DFT results

## Ce3GeTe2 (C2/m), (130) facet
DFT-r2SCAN results
surface energy γ: 0.91 J m⁻²

## Al4AuRu3 (Pmmm), (001) facet
DFT-r2SCAN results
surface energy γ: 2.01 J m⁻²

## HgS2O7 (P21/c), (10-1) surface
DFT-r2SCAN results
surface energy γ: 0.31 J m⁻²

## Cu3Ti (Fm-3m), (110) facet
r2SCAN+rVV10 results
surface energy γ: 2.23 J m⁻²